| Compound | Space group | Case | Theory | Result |
|---|---|---|---|---|
| TiAu | P4/mmm | - | PBEsol+SOC | mean density of states in a window of roughly ±0.2 eV centred on EF 1.183 states/eV per atom; Fermi velocity averaged over the Fermi surface 4.197 10⁵ m/s |
| Cu1 Zn1 Zr2 | No. 123 | with the lattice vectors of Zr2AuZn | HSE | mean density of states in a window of roughly ±0.2 eV centred on EF 0.765 states/eV per atom; Fermi velocity averaged over the Fermi surface 3.775 10⁵ m/s |
| CaMgLa2 | Fm-3m | - | HSE | mean density of states in a window of roughly ±0.2 eV centred on EF 0.739 states/eV per atom; Fermi velocity averaged over the Fermi surface 4.459 10⁵ m/s; Hill-averaged shear modulus GH 17.67 GPa; Young's modulus (Voigt–Reuss–Hill average) 43.88 GPa; elastic stiffness coefficient c11 37.82 GPa; elastic stiffness coefficient c12 23.60 GPa |
| ZrVAs | I4/mmm | - | r²SCAN+D3(BJ)-ATM | mean density of states in a window of roughly ±0.2 eV centred on EF 0.584 states/eV per atom |
| Cu1 La1 Pd4 | No. 65 | - | HSE | mean density of states in a window of roughly ±0.2 eV centred on EF 0.197 states/eV per atom |
| tantalum nitride | No. 189 | (0001) in-plane biaxial strain of +0.8% | HISS+SOC | mean density of states in a window of roughly ±0.2 eV centred on EF 0.062 states/eV per atom; strain energy Es 3.472 meV atom⁻¹; ⟨σ∥⟩ (tension positive) 6.189 GPa |
| TaNiSi | F-43m | +1% biaxial strain in the (001) plane | r²SCAN+rVV10 | mean density of states in a window of roughly ±0.2 eV centred on EF 0.693 states/eV per atom; Fermi velocity averaged over the Fermi surface 3.984 10⁵ m/s; isotropically averaged Drude plasma energy 4.726 eV; unscreened plasma energy in the basal plane 4.703 eV; bare c-axis plasma frequency ωp,c 4.771 eV; product of resistivity and electron mean free path, averaged over directions 9.453 10⁻¹⁶ Ω m² |
| TiTaNi2Al4 | Pmm2 | -1% uniaxial strain along [001] | r²SCAN | mean density of states in a window of roughly ±0.2 eV centred on EF 0.676 states/eV per atom; strain energy Es 0.941 meV atom⁻¹; uniaxial normal stress (compression negative) -1.904 GPa |